First-principles data

When LiRaCl3 (R-3c) (anion: Cl) is calculated with DFT-r2SCAN, the hydrolysis energy (forming HCl) is 0.70 eV per H₂O.
When Hf2Zr2C3Cl2 (P-3m1) (anion: Cl) is calculated with r²SCAN+rVV10, the hydrolysis energy (forming HCl) is -1.03 eV per H₂O.
When Ba1 Cl6 La1 Na1 (P3, #143) (anion: Cl) is calculated with r²SCAN+rVV10, the hydrolysis energy (forming HCl) is 0.17 eV per H₂O.